First-principles data

We ran r²SCAN+rVV10 on hexagonal GdCeH2Br4 in P-6m2 and found that its EFG tensor eigenvalue Vzz for Gd is 9.83 ×10²¹ V/m², its asymmetry parameter of the electric field gradient at Gd is 0.06, its size of the Gd NMR quadrupolar coupling CQ is 302 MHz and its highest NQR transition frequency for Gd is 151 MHz.

We ran DFT-r2SCAN on monoclinic RuS3O9 in Cc and found that its EFG tensor eigenvalue Vzz for Ru is -10.6 ×10²¹ V/m², its asymmetry parameter of the electric field gradient at Ru is 0.26, its size of the Ru NMR quadrupolar coupling CQ is 118 MHz and its highest NQR transition frequency for Ru is 34.9 MHz.

When monoclinic Cu2CeNa2S4 in C2/m is calculated with DFT-r2SCAN, the EFG tensor eigenvalue Vzz for Na is 0.55 ×10²¹ V/m², the asymmetry parameter of the electric field gradient at Na is 0.33, the size of the Na NMR quadrupolar coupling CQ is 1.38 MHz, the highest NQR transition frequency for Na is 0.703 MHz, the EFG tensor eigenvalue Vzz for Cu is 1.20 ×10²¹ V/m² and the asymmetry parameter of the electric field gradient at Cu is 0.57.

We ran r²SCAN+rVV10 on Cs2Rb3InBr6 in C2/m and found that its EFG tensor eigenvalue Vzz for Cs is 1.32 ×10²¹ V/m², its asymmetry parameter of the electric field gradient at Cs is 0.85, its size of the Cs NMR quadrupolar coupling CQ is 0.110 MHz, its highest NQR transition frequency for Cs is 0.022 MHz, its EFG tensor eigenvalue Vzz for In is -0.69 ×10²¹ V/m² and its asymmetry parameter of the electric field gradient at In is 0.86.

When hexagonal Sn2Ca6P in P-62m is calculated with DFT-r2SCAN, the EFG tensor eigenvalue Vzz for Sn is 2.81 ×10²¹ V/m², the asymmetry parameter of the electric field gradient at Sn is 0.00, the EFG tensor eigenvalue Vzz for P is -1.61 ×10²¹ V/m² and the asymmetry parameter of the electric field gradient at P is 0.00.

We ran DFT-r2SCAN on rhombohedral La8O5N3 in R-3m and found that its EFG tensor eigenvalue Vzz for N is -0.20 ×10²¹ V/m², its asymmetry parameter of the electric field gradient at N is 0.35, its size of the N NMR quadrupolar coupling CQ is 0.099 MHz and its highest NQR transition frequency for N is 0.083 MHz.

We ran r²SCAN+rVV10 on monoclinic C10H4Cl2N4S4 in P2_1/c and found that its EFG tensor eigenvalue Vzz for Cl is 36.6 ×10²¹ V/m², its asymmetry parameter of the electric field gradient at Cl is 0.18, its size of the Cl NMR quadrupolar coupling CQ is 72.4 MHz and its highest NQR transition frequency for Cl is 36.4 MHz.

We ran r²SCAN+rVV10 on C10H8BiCl3N2 in P-1 and found that its EFG tensor eigenvalue Vzz for Bi is 16.7 ×10²¹ V/m², its asymmetry parameter of the electric field gradient at Bi is 0.55, its size of the Bi NMR quadrupolar coupling CQ is 170 MHz and its highest NQR transition frequency for Bi is 27.7 MHz.

We ran DFT-r2SCAN on tetragonal Au4MnTi in P4/mmm and found that its EFG tensor eigenvalue Vzz for Ti is 1.49 ×10²¹ V/m², its asymmetry parameter of the electric field gradient at Ti is 0.00, its size of the Ti NMR quadrupolar coupling CQ is 8.88 MHz, its highest NQR transition frequency for Ti is 1.90 MHz, its EFG tensor eigenvalue Vzz for Mn is -0.17 ×10²¹ V/m² and its asymmetry parameter of the electric field gradient at Mn is 0.00.

When tetragonal Ga3Ni4Sr2Ge in P-4m2 is calculated with DFT-r2SCAN, the EFG tensor eigenvalue Vzz for Sr is -0.47 ×10²¹ V/m², the asymmetry parameter of the electric field gradient at Sr is 0.87, the size of the Sr NMR quadrupolar coupling CQ is 3.49 MHz, the highest NQR transition frequency for Sr is 0.544 MHz, the EFG tensor eigenvalue Vzz for Ge is -6.19 ×10²¹ V/m² and the asymmetry parameter of the electric field gradient at Ge is 0.00.

When orthorhombic ordered CsPbI0.5Cl2.5 in Amm2 is calculated with r²SCAN+rVV10, the EFG tensor eigenvalue Vzz for Pb is -3.48 ×10²¹ V/m², the asymmetry parameter of the electric field gradient at Pb is 0.42, the EFG tensor eigenvalue Vzz for I is 26.9 ×10²¹ V/m², the asymmetry parameter of the electric field gradient at I is 0.19, the size of the I NMR quadrupolar coupling CQ is 447 MHz and the highest NQR transition frequency for I is 133 MHz.

When tetragonal Sn3Au4Sr2Sb in P-4m2 is calculated with DFT-r2SCAN, the EFG tensor eigenvalue Vzz for Sr is 1.26 ×10²¹ V/m², the asymmetry parameter of the electric field gradient at Sr is 0.42, the size of the Sr NMR quadrupolar coupling CQ is 9.30 MHz, the highest NQR transition frequency for Sr is 1.53 MHz, the EFG tensor eigenvalue Vzz for Sb is -12.6 ×10²¹ V/m² and the asymmetry parameter of the electric field gradient at Sb is 0.00.

We ran r²SCAN+U on triclinic MnFeB2O6 in P-1 and found that its EFG tensor eigenvalue Vzz for Mn is -4.96 ×10²¹ V/m², its asymmetry parameter of the electric field gradient at Mn is 0.18, its size of the Mn NMR quadrupolar coupling CQ is 39.6 MHz, its highest NQR transition frequency for Mn is 11.8 MHz, its EFG tensor eigenvalue Vzz for Fe is -6.62 ×10²¹ V/m² and its asymmetry parameter of the electric field gradient at Fe is 0.21.

We ran DFT-r2SCAN on trigonal BiLiKF6 in P-31c and found that its EFG tensor eigenvalue Vzz for K is -1.00 ×10²¹ V/m², its asymmetry parameter of the electric field gradient at K is 0.00, its size of the K NMR quadrupolar coupling CQ is 1.46 MHz, its highest NQR transition frequency for K is 0.730 MHz, its EFG tensor eigenvalue Vzz for Li is -0.042 ×10²¹ V/m² and its asymmetry parameter of the electric field gradient at Li is 0.00.

When monoclinic NiSb2F8 in C2/c is calculated with r²SCAN+U, the EFG tensor eigenvalue Vzz for Ni is -1.92 ×10²¹ V/m², the asymmetry parameter of the electric field gradient at Ni is 0.11, the size of the Ni NMR quadrupolar coupling CQ is 7.52 MHz, the highest NQR transition frequency for Ni is 3.77 MHz, the EFG tensor eigenvalue Vzz for Sb is -36.4 ×10²¹ V/m² and the asymmetry parameter of the electric field gradient at Sb is 0.06.

We ran DFT-r2SCAN on Sc3TaRh4 in P4/mmm and found that its EFG tensor eigenvalue Vzz for Ta is 2.41 ×10²¹ V/m², its asymmetry parameter of the electric field gradient at Ta is 0.00, its size of the Ta NMR quadrupolar coupling CQ is 185 MHz and its highest NQR transition frequency for Ta is 39.5 MHz.

We ran DFT-r2SCAN on Sc4IrAu2Zn in R-3m and found that its EFG tensor eigenvalue Vzz for Zn is -1.75 ×10²¹ V/m², its asymmetry parameter of the electric field gradient at Zn is 0.00, its size of the Zn NMR quadrupolar coupling CQ is 5.16 MHz and its highest NQR transition frequency for Zn is 1.55 MHz.

We ran r²SCAN+rVV10 on rhombohedral RbSH in R3m and found that its EFG tensor eigenvalue Vzz for Rb is 1.54 ×10²¹ V/m², its asymmetry parameter of the electric field gradient at Rb is 0.00, its size of the Rb NMR quadrupolar coupling CQ is 4.99 MHz, its highest NQR transition frequency for Rb is 2.49 MHz, its EFG tensor eigenvalue Vzz for H is 2.30 ×10²¹ V/m² and its asymmetry parameter of the electric field gradient at H is 0.00.

We ran DFT-r2SCAN on Ti2Co3Ni3 in Pmmm and found that its EFG tensor eigenvalue Vzz for Ti is 0.05 ×10²¹ V/m², its asymmetry parameter of the electric field gradient at Ti is 0.72, its size of the Ti NMR quadrupolar coupling CQ is 0.300 MHz and its highest NQR transition frequency for Ti is 0.061 MHz.

We ran r²SCAN+rVV10 on triclinic C12H8ClNO2S2 in P-1 and found that its EFG tensor eigenvalue Vzz for N is -2.23 ×10²¹ V/m², its asymmetry parameter of the electric field gradient at N is 0.42, its size of the N NMR quadrupolar coupling CQ is 1.10 MHz, its highest NQR transition frequency for N is 0.943 MHz, its EFG tensor eigenvalue Vzz for Cl is 34.3 ×10²¹ V/m² and its asymmetry parameter of the electric field gradient at Cl is 0.10.

When hexagonal Sn3Rh9Y3As2 in P-62m is calculated with DFT-r2SCAN, the EFG tensor eigenvalue Vzz for Y is 0.84 ×10²¹ V/m², the asymmetry parameter of the electric field gradient at Y is 0.05, the EFG tensor eigenvalue Vzz for Sn is 0.17 ×10²¹ V/m², the asymmetry parameter of the electric field gradient at Sn is 0.90, the EFG tensor eigenvalue Vzz for As is -2.64 ×10²¹ V/m² and the asymmetry parameter of the electric field gradient at As is 0.00.

We ran DFT-r2SCAN on C15 Ir2Eu and found that its EFG tensor eigenvalue Vzz for Eu is 0.00 ×10²¹ V/m².

When tetragonal Cr2FeO4 is calculated with r²SCAN+U, the EFG tensor eigenvalue Vzz for O is -0.67 ×10²¹ V/m², the asymmetry parameter of the electric field gradient at O is 0.93, the size of the O NMR quadrupolar coupling CQ is 0.415 MHz and the highest NQR transition frequency for O is 0.111 MHz.

We ran DFT-r2SCAN on ScCoGa4 in Cmcm and found that its EFG tensor eigenvalue Vzz for Sc is 2.36 ×10²¹ V/m², its asymmetry parameter of the electric field gradient at Sc is 0.23, its size of the Sc NMR quadrupolar coupling CQ is 12.6 MHz, its highest NQR transition frequency for Sc is 2.68 MHz, its EFG tensor eigenvalue Vzz for Co is 2.74 ×10²¹ V/m² and its asymmetry parameter of the electric field gradient at Co is 0.35.

We ran DFT-r2SCAN on Ho(SeO3)F in P21/c and found that its EFG tensor eigenvalue Vzz for Se is -36.3 ×10²¹ V/m², its asymmetry parameter of the electric field gradient at Se is 0.20, its EFG tensor eigenvalue Vzz for F is 3.44 ×10²¹ V/m² and its asymmetry parameter of the electric field gradient at F is 0.58.

When monoclinic Rh2Ni2TiHf2As4 in Pm is calculated with DFT-r2SCAN, the EFG tensor eigenvalue Vzz for Ti is -2.75 ×10²¹ V/m², the asymmetry parameter of the electric field gradient at Ti is 0.13, the size of the Ti NMR quadrupolar coupling CQ is 16.4 MHz and the highest NQR transition frequency for Ti is 3.51 MHz.

We ran r²SCAN+U+rVV10 on Li2MnGeBr6 in R3 and found that its EFG tensor eigenvalue Vzz for Mn is 0.185 ×10²¹ V/m², its asymmetry parameter of the electric field gradient at Mn is 0.01, its size of the Mn NMR quadrupolar coupling CQ is 1.48 MHz, its highest NQR transition frequency for Mn is 0.444 MHz, its EFG tensor eigenvalue Vzz for Ge is 0.26 ×10²¹ V/m² and its asymmetry parameter of the electric field gradient at Ge is 0.15.

We ran r²SCAN+rVV10 on C28H28Cl6Fe2N4O2S2 in P-1 and found that its EFG tensor eigenvalue Vzz for Fe is 10.7 ×10²¹ V/m², its asymmetry parameter of the electric field gradient at Fe is 0.23, its EFG tensor eigenvalue Vzz for O is -14.3 ×10²¹ V/m², its asymmetry parameter of the electric field gradient at O is 0.33, its size of the O NMR quadrupolar coupling CQ is 8.85 MHz and its highest NQR transition frequency for O is 2.60 MHz.

We ran DFT-r2SCAN on LaY4Se5 in C2/m and found that its EFG tensor eigenvalue Vzz for La is 0.90 ×10²¹ V/m², its asymmetry parameter of the electric field gradient at La is 0.78, its size of the La NMR quadrupolar coupling CQ is 4.51 MHz and its highest NQR transition frequency for La is 0.903 MHz.

We ran r²SCAN+rVV10 on Na2Ga2TeSe3 in C2 and found that its EFG tensor eigenvalue Vzz for Na is 0.98 ×10²¹ V/m², its asymmetry parameter of the electric field gradient at Na is 0.35, its size of the Na NMR quadrupolar coupling CQ is 2.47 MHz, its highest NQR transition frequency for Na is 1.26 MHz, its EFG tensor eigenvalue Vzz for Ga is 3.44 ×10²¹ V/m² and its asymmetry parameter of the electric field gradient at Ga is 0.15.

When Sc3RhIn2Al3 in P-62m is calculated with DFT-r2SCAN, the EFG tensor eigenvalue Vzz for In is -8.83 ×10²¹ V/m², the asymmetry parameter of the electric field gradient at In is 0.00, the size of the In NMR quadrupolar coupling CQ is 165 MHz, the highest NQR transition frequency for In is 27.5 MHz, the EFG tensor eigenvalue Vzz for Al is -1.99 ×10²¹ V/m² and the asymmetry parameter of the electric field gradient at Al is 0.13.

When tetragonal Sc2AsO2 in I4/mmm is calculated with DFT-r2SCAN, the EFG tensor eigenvalue Vzz for As is -28.1 ×10²¹ V/m², the asymmetry parameter of the electric field gradient at As is 0.00, the size of the As NMR quadrupolar coupling CQ is 212 MHz, the highest NQR transition frequency for As is 106 MHz, the EFG tensor eigenvalue Vzz for Sc is 2.77 ×10²¹ V/m² and the asymmetry parameter of the electric field gradient at Sc is 0.00.